Calculations on anti-CdI2-type Ta₂C with r2SCAN yield a density of 14.95 g/cm^3, a mean nearest-neighbour distance of 2.192 Å, a lattice parameter a of 3.114 Å, a c lattice constant of 4.945 Å and an average nearest-neighbor distance at the 3-coordinate Ta site of 2.192 Å. Measurements on it find a density of 15.1 g/cm³ (298 K) and a = 3.104, c = 4.941 Å (Mo2C type, pseudohexagonal).

With HSE06, we obtain for InO (space group Immm) a density of 5.966 g/cm^3, a mean nearest-neighbour distance of 2.193 Å, a lattice parameter a of 3.916 Å, a cell length b of 3.918 Å, a c lattice constant of 9.493 Å and an average nearest-neighbor distance at the 3-coordinate In site of 2.193 Å.

Calculations on Hf₅Cd₃ (space group P4/mmm) with r2SCAN (remark: doubtful) yield a density of 11.97 g/cm^3.

With r2SCAN, we obtain for Ta₆MoW₄Ni (space group Imm2) a density of 16.64 g/cm^3, a mean nearest-neighbour distance of 2.762 Å, a cell length b of 6.400 Å, a c lattice constant of 13.60 Å and an average nearest-neighbor distance at the 8-coordinate Ni site of 2.779 Å.

Calculations on Cs2BaCdAs2 (space group I4mm) with HSE06 yield a density of 4.726 g/cm^3, a mean nearest-neighbour distance of 3.201 Å, a lattice parameter a of 10.49 Å and a c lattice constant of 17.01 Å.

With PBEsol, we obtain for Mn₂CrSi (space group I4/mmm) (remark: doubtful) a density of 7.176 g/cm^3, a mean nearest-neighbour distance of 2.406 Å, a lattice parameter a of 3.944 Å, a c lattice constant of 11.30 Å and an average nearest-neighbor distance at the 8-coordinate Cr site of 2.447 Å.

With r2SCAN, we obtain for VZrInAl (space group P4mm) a density of 6.540 g/cm^3, a mean nearest-neighbour distance of 2.824 Å, a lattice parameter a of 2.945 Å, a c lattice constant of 8.311 Å and an average nearest-neighbor distance at the 12-coordinate V site of 2.863 Å.

With PBEsol, we obtain for Li₅PTe (space group P4/mmm) a density of 2.740 g/cm^3, a mean nearest-neighbour distance of 2.655 Å, a lattice parameter a of 4.266 Å, a c lattice constant of 6.436 Å and an average nearest-neighbor distance at the 8-coordinate Te site of 2.696 Å.

Calculations on Ru4Cu3Ag2 (space group Imm2) with PBEsol yield a density of 11.14 g/cm^3, a mean nearest-neighbour distance of 2.579 Å, a lattice parameter a of 3.831 Å, a cell length b of 8.017 Å, a c lattice constant of 7.872 Å and an average nearest-neighbor distance at the 12-coordinate Ru site of 2.671 Å.

With r2SCAN, we obtain for Hg₄Ag₃ (space group I4/mmm) a density of 13.03 g/cm^3, a mean nearest-neighbour distance of 2.993 Å, a lattice parameter a of 3.167 Å, a c lattice constant of 28.60 Å and a mean distance between the Hg site and its first-shell neighbors of 3.126 Å.

With r²SCAN+D3(BJ), we obtain for TaNb5C3Te6 (space group Cm) a density of 8.009 g/cm^3, a mean nearest-neighbour distance of 2.478 Å, a lattice parameter a of 5.905 Å, a cell length b of 10.23 Å, a c lattice constant of 10.13 Å and a conventional unit cell angle β of 101.2 °.

With PBEsol, we obtain for TaRuCoAl (space group Pmmm) a density of 11.19 g/cm^3, a mean nearest-neighbour distance of 2.597 Å, a lattice parameter a of 3.054 Å, a cell length b of 4.201 Å, a c lattice constant of 4.255 Å and an average nearest-neighbor distance at the 12-coordinate Al site of 2.735 Å.

Calculations on HfGeO4 (space group I41/amd) with PBEsol yield a density of 7.520 g/cm^3, a mean nearest-neighbour distance of 1.811 Å, a lattice parameter a of 6.672 Å, a c lattice constant of 6.252 Å and an average nearest-neighbor distance at the 8-coordinate Hf site of 2.194 Å.

With r2SCAN, we obtain for MnGe7SeTe7 (space group Cm) a density of 5.923 g/cm^3, a mean nearest-neighbour distance of 2.761 Å, a lattice parameter a of 14.58 Å, a cell length b of 4.168 Å, a c lattice constant of 14.33 Å and a conventional unit cell angle β of 98.65 °.

Calculations on Cs₂NaFeF₆ (space group Fm3̄m) with HSE06 yield a density of 4.472 g/cm^3, a mean nearest-neighbour distance of 2.239 Å, a lattice parameter a of 8.799 Å and an average nearest-neighbor distance at the 6-coordinate Fe site of 1.958 Å. In the lab, it shows a = 8.739 Å (cubic elpasolite, high-pressure form).

With r2SCAN, we obtain for Ni₃AgIn₄ (space group P4/mmm) (P4/mmm chemical order, 33% hetero-pairs) a density of 9.479 g/cm^3 and a mean nearest-neighbour distance of 2.720 Å.

Calculations on CoPdO₃ (space group R3) (R3 chemical order, 62% hetero-pairs) with r2SCAN yield a density of 7.154 g/cm^3, a mean nearest-neighbour distance of 1.941 Å, a lattice parameter a of 4.994 Å and a c lattice constant of 27.51 Å.

With PBEsol, we obtain for L12 Fe₃Pt a density of 11.99 g/cm^3, a mean nearest-neighbour distance of 2.609 Å, a lattice parameter a of 3.689 Å and a shortest Pt–X distance (X any atom) of 2.609 Å. Experiment gives Fe3Pt (Pm-3m) a = 3.727 Å (Cu3Au type (L1_2)).

Calculations on ZrNb₅C₄ (space group P3m1) with r2SCAN yield a density of 7.276 g/cm^3, a mean nearest-neighbour distance of 2.190 Å, a lattice parameter a of 3.193 Å, a c lattice constant of 15.61 Å and a mean distance between the Nb site and its first-shell neighbors of 2.222 Å.

With PBEsol, we obtain for NiPd3Te6 (space group R3m) a density of 8.449 g/cm^3, a mean nearest-neighbour distance of 2.631 Å, a lattice parameter a of 3.985 Å, a c lattice constant of 49.02 Å and an average nearest-neighbor distance at the 6-coordinate Ni site of 2.546 Å.

With r2SCAN, we obtain for Ta₃Ni₄ (space group I4/mmm) a density of 13.46 g/cm^3, a mean nearest-neighbour distance of 2.577 Å, a lattice parameter a of 3.145 Å, a c lattice constant of 19.39 Å and a mean distance between the Ta site and its first-shell neighbors of 2.798 Å.

Calculations on NaLa₂TlSe₃S (space group C2/m) (C2/m chemical order, 42% hetero-pairs) with HSE06 yield a density of 5.303 g/cm^3, a mean nearest-neighbour distance of 3.001 Å, a lattice parameter a of 15.10 Å, a cell length b of 8.740 Å, a c lattice constant of 8.996 Å and a conventional unit cell angle β of 125.2 °.

With r2SCAN, we obtain for B1 LaS a density of 5.560 g/cm^3, a mean nearest-neighbour distance of 2.945 Å, a lattice parameter a of 5.889 Å and an average nearest-neighbor distance at the 6-coordinate La site of 2.945 Å. In experiments on it, the density is 5.61 g/cm³ (x-ray) and a = 5.857 Å (rocksalt, powder XRD).

Calculations on AlF₂Br (space group C2/m) with HSE06+D3 yield a density of 2.633 g/cm^3, a mean nearest-neighbour distance of 1.829 Å, a lattice parameter a of 10.73 Å, a cell length b of 6.498 Å, a c lattice constant of 6.556 Å and a conventional unit cell angle β of 127.0 °.

With r2SCAN, we obtain for V₃Co₄Ge₄ (space group Immm) a density of 7.981 g/cm^3, a mean nearest-neighbour distance of 2.356 Å, a lattice parameter a of 3.647 Å, a cell length b of 6.441 Å, a c lattice constant of 12.03 Å and a mean distance between the V site and its first-shell neighbors of 2.686 Å.

With r²SCAN+rVV10, we obtain for Ti₂TaMoS₈ (space group Pmm2) a density of 4.543 g/cm^3, a mean nearest-neighbour distance of 2.430 Å, a lattice parameter a of 3.297 Å, a cell length b of 12.20 Å, a c lattice constant of 5.716 Å and an average nearest-neighbor distance at the 6-coordinate Ta site of 2.457 Å.

With HSE06, we obtain for Cs₂AuRhF₆ (space group Fm3̄m) a density of 6.223 g/cm^3, a mean nearest-neighbour distance of 2.284 Å, a lattice parameter a of 8.985 Å and an average nearest-neighbor distance at the 6-coordinate Au site of 2.497 Å.

Calculations on Cu₅Si (space group C2/m) with r2SCAN yield a density of 8.264 g/cm^3, a mean nearest-neighbour distance of 2.483 Å, a lattice parameter a of 8.014 Å, a cell length b of 3.662 Å, a c lattice constant of 5.040 Å and a conventional unit cell angle β of 110.0 °. Experimentally, Cu5Si (γ, β-Mn type, P4132) has a density of 7.94 g/cm³.

Calculations on CoPd₃ (space group P6₃/mmc) with r2SCAN yield a density of 11.08 g/cm^3, a mean nearest-neighbour distance of 2.677 Å, a lattice parameter a of 5.417 Å, a c lattice constant of 4.459 Å and an average nearest-neighbor distance at the 12-coordinate Co site of 2.709 Å.

Calculations on Co₄Si (space group I4/m) (alternating spin-up and spin-down (001) planes) with r2SCAN yield a density of 8.674 g/cm^3 and a mean nearest-neighbour distance of 2.394 Å.

Calculations on TiMnIrRu (space group P4₂/mmc) with r2SCAN yield a density of 11.63 g/cm^3 and a mean nearest-neighbour distance of 2.639 Å.

With r2SCAN, we obtain for Mg₆Pt₂Ag (space group P3̄m1) a density of 6.751 g/cm^3, a mean nearest-neighbour distance of 2.702 Å, a lattice parameter a of 4.607 Å, a c lattice constant of 8.617 Å and an average nearest-neighbor distance at the 14-coordinate Pt site of 3.019 Å.